formula & symmetry & method & remark & top optical phonon [cm⁻¹] \\
\hline
W$_{5}$Ta & C2/m, monoclinic & PET-MAD-S 1.6 (machine-learned potential) & without LO-TO splitting & 199 \\
Au$_{2}$ThK$_{2}$Te$_{4}$ & C2/m, monoclinic & PET-OMat-S (machine-learned potential) & without LO-TO splitting & 144 \\
Zn$_{2}$CdTe$_{3}$ & Cmc2$_{1}$, orthorhombic & PET-OMat-S (machine-learned potential) & without LO-TO splitting & 168 \\
CuCoHf$_{2}$Ge$_{2}$ & P3m1, trigonal & PET-OMat-S (machine-learned potential) & without LO-TO splitting & 252 \\